Computed values

Q: What does HSEsol give for HfO₈Si₂Zr [P4̄m2]?
A: The calculated minimum direct band gap is 5.162 eV.

Task: estimate the vdW-DF-C09 result for α-aluminum sulfide (biaxial ε∥ = +2%, (0001) plane).
Answer: calculated minimum direct band gap 3.151 eV
Experiment gives unstrained Al2S3 (P61) a band gap of 4.1 eV.

Task: estimate the HSE06@PBE result for CdIn₂Se₄ (cadmium indium selenide) [Aem2].
Answer: calculated minimum direct band gap 1.494 eV
Measurements on CdIn2Se4 (pseudocubic, P-42m) find a smallest direct gap of 1.72 eV (300 K, optical).

Task: estimate the revPBE result for cubic strontium titanate.
Answer: calculated minimum direct band gap 2.183 eV
Experimentally, it has a smallest direct gap of 3.75 eV (cubic perovskite, Γ-Γ).

Task: estimate the PBE result for Al₅BN₈Sc₂ [P3m1].
Answer: calculated minimum direct band gap 2.712 eV

Q: What does PBEsol give for LiS₂Sb [P3m1]?
A: The calculated minimum direct band gap is 0.750 eV.

Q: What does rSCAN give for GeSi7 [Pm]?
A: The calculated minimum direct band gap is 0.592 eV.

Q: What does HSE06@PBE give for alpha-gallium oxide [R3̄c] (+3% biaxial strain parallel to (0001), zero out-of-plane strain)?
A: The calculated minimum direct band gap is 3.725 eV.
In experiments on unstrained Ga2O3 (corundum, R-3c), the smallest direct gap is 5.32 eV.